Computed values

HfSiO4 [Ima2] (at 3 GPa) was studied in DFT (r2SCAN), where its theoretical bandgap equals 4.92 eV. In the lab, HfSiO4 (amorphous) at ambient pressure shows a band gap of 6.0 eV. MgZn5S6 [Cm] (+2% uniaxial strain along [001]) was studied in HSE06@PBE, where its theoretical bandgap equals 3.25 eV. Within DFT (LDA), PbZn3SeSTe2 [#8] is found to have a theoretical bandgap of 0.81 eV. cubic Ca$_{3}$AsSb [#221] was studied in PBE+SOC, where its theoretical bandgap equals 0.32 eV. Within DFT (LDA), trigonal ordered MgS$_{0.5}$Se$_{0.375}$Te$_{0.125}$ [#156] (+2.25% (0001) biaxial strain, out-of-plane dimension fixed) is found to have a theoretical bandgap of 0.93 eV. KSrHfBiO6 [F-43m] was studied in vdW-DF, where its theoretical bandgap equals 1.13 eV. monoclinic HfVSe$_{4}$ [#7] (+0.75% (001) biaxial strain) was studied in DFT-PBEsol, where its theoretical bandgap equals 0.00 eV. Within PBE0@PBE, tetragonal ordered HfSn$_{0.5}$Si$_{0.5}$O$_{4}$ [#119] (+4.5% (100) biaxial strain) is found to have a theoretical bandgap of 5.31 eV.